DFT results

RuAl(100) surface reaction AlH₂(N(CH₃)₂) → AlH₂ + N(CH₃)₂ (Al termination, all species adsorbed) / optB88-vdW//rev-vdW-DF2 (remark: this method puts whole depositions too far uphill) / energy change of the surface reaction, each species adsorbed on its own 0.71 eV
dissociation step Mo(CO)₆(a) → Mo(CO)₅(a) + CO(a) on the Si-terminated (101̄1) slab of hexagonal MoSi₂ / rev-vdW-DF2 (remark: this method puts whole depositions too far uphill; the surface itself rearranges) / energy change of the surface reaction, each species adsorbed on its own -1.70 eV